crystal; symmetry; theory; result
Ga2SiO5; P21/c, no. 14; r²SCAN; calculated Eg (direct) 3.38 eV
BaTi5GaN2; Cmcm, no. 63; r²SCAN; volume per atom 18.9 A^3/atom
MoGa2B; P-3m1, no. 164; r²SCAN; "crystallographic density Dx 7.23 g/cc; ΔE vs. competing phases 67 meV atom⁻¹; cohesive energy of the solid 4.59 eV atom⁻¹; N(EF) 0.28 per eV per atom"
TiAuP; P3; r²SCAN+rVV10; calculated energy band gap 0.00 eV